{"formula": "YBa3Te4", "sg": "#13", "xc": "r2SCAN+rVV10", "mean Ba Bader volume [Å3]": 29.4, "mean Y Bader volume [Å3]": 18.2, "mean Te Bader volume [Å3]": 50.8}